Compound  Space group  Case  Functional  Longitudinal modulus, as AMSET was given it [GPa]
Zn₂SiS₄  I-42m  -  strained cells' stresses (r²SCAN)  89
BaAg₄Se₃ (barium silver selenide)  Cmcm  temperature: 600, carriers: holes, doping: 19  strained cells' stresses (r²SCAN+rVV10)  71
Sb₂OSe₂  C2/m  -  strained cells' stresses (r²SCAN+rVV10)  56
CuAlSnS₄ (copper aluminum tin sulfide)  Imma  -  strained cells' stresses (r²SCAN)  147